We ran r²SCAN+rVV10 on GaMe3 adsorbed on TiN(111), with a full layer of O in the places of the next N, and H on one O in three (associative (non-dissociative) adsorption at 1.08 nm⁻²) (remark: an idealized termination) and found that its shortest interfacial Ga-O bond, adsorbate Ga to substrate O is 2.12 Å and its largest Δr(Ga–C) upon adsorption is 0.029 Å.